Simulation summary

HSE06 + spin-orbit coupling run on junction between In0.3125Al0.6875N and Al0.25Ga0.75N grown on ZnO(0001) finished: electron barrier from the first layer into the second = 0.375 eV, calculated second layer's gap = 3.445 eV